r2SCAN meta-GGA predicts that Ca3Pb in Pm-3m, cubic has a mean atomic volume of 32.0 Å^3/atom.

DFT (PBE) predicts that Sn2GeO6 in P4_2/mnm, tetragonal has a total magnetic moment per atom of 0.00 μ_B/atom.

r²SCAN+rVV10 gives Ba4Fe2Te4Br5 in I4/m, tetragonal a largest atomic magnetic moment of 3.24 μ_B, a magnetisation μ0M of 0.00 T and an energy of the lowest non-ferromagnetic order relative to the ferromagnetic state of -165 meV per magnetic atom.

r2SCAN meta-GGA gives Ni5PtZn2 in I4/mmm, tetragonal a mean atomic volume of 11.8 Å^3/atom.

r²SCAN+rVV10 predicts that La8Mg3Al2Si7 in Pm, monoclinic has a D_calc of 4.72 g/cc, a ΔE vs. competing phases of 38 meV/atom, an atomization energy per atom of 4.70 eV atom⁻¹ and a DOS at the Fermi level of 0.42 per eV per atom.

PBEsol+DMFT at 600 K with a fixed double counting, paramagnetic predicts that Heusler Co2HfSn (double counting: fixed, kelvin: 600) has a paramagnetic DMFT band gap of 0.0 eV, an effective mass enhancement from dynamical mean-field theory of 2.1, a DMFT electronic specific heat coefficient per formula unit of 24.7 mJ/(mol K²), a maximum single-axis long-lived local moment of the paramagnetic phase from DMFT of 0.6 μ_B and a highest DMFT-calculated instantaneous local moment along the quantization axis of 1.44 μ_B.

r2SCAN meta-GGA gives Sc3NiPd2Ga3 in P-62m a bulk modulus B of 119 GPa.

r²SCAN+rVV10 gives Cu2SiTe3 in Imm2, orthorhombic a mean atomic volume of 25.6 Å^3/atom.

HSE06 hybrid DFT predicts that sodium thioarsenate in I-43m, cubic has a computed smallest direct band-gap energy Eg,dir of 2.69 eV.

DFT (PBE) predicts that Ta3WRe4 in Im-3m has a mean atomic volume of 16.2 Å^3/atom.

r²SCAN+rVV10 predicts that LuMoBO6 in P2_1, monoclinic has a ΔEf of -2.79 eV atom⁻¹.

r2SCAN meta-GGA gives ScHfIr8 in Amm2, orthorhombic (spin polarisation off) a mean atomic volume of 15.0 Å^3/atom.

r2SCAN meta-GGA predicts that AcFe2P2 in I4/mmm, tetragonal has a total magnetic moment per atom of 0.00 μ_B/atom.

DFT (PBE) gives Na4UO5 in I4/m, tetragonal a D_calc of 4.96 g/cc, a ΔE vs. competing phases of -55 meV/atom and an atomization energy per atom of 4.95 eV atom⁻¹.

DFT (PBE) gives Mg3NiO4 in Pm-3m, cubic a D_calc of 4.29 g/cc, a ΔE vs. competing phases of 30 meV/atom and an atomization energy per atom of 4.91 eV atom⁻¹.

an optimally tuned hybrid (PBE-based, with a spin-orbit correction) predicts that Y2MgGeO6 in P21/c has a min. direct gap minus Eg (optimally tuned hybrid DFT) of 0.00 eV.